Simulation summary

beta-NaFeO2-type magnesium silicon nitride, (010) slab, 16.2 Å thin film; DFT (PBE); mean distance to the nearest neighbour: 1.814 Å; distance between the film's outermost nuclei: 15.00 Å; shortest distance between two atoms: 1.647 Å
tetragonal MnO2 (manganese dioxide) (P42nm), N(O), on 1 of 24 sublattice sites; r2SCAN meta-GGA (remark: doubtful); net spin moment of the cell: 1 μB; largest spin moment on one atom: 2.415 μB
Pb2Bi2Te5 (P-3m1); r2SCAN+rVV10; lattice constant a: 4.454 Å; lattice constant c: 18.44 Å; vs experiment: a = 4.46, c = 17.5 Å (hexagonal)
ScInGa2O6 (R3); DFT (PBEsol) (remark: doubtful); hole mass (harmonic mean over directions): 1.903 m_e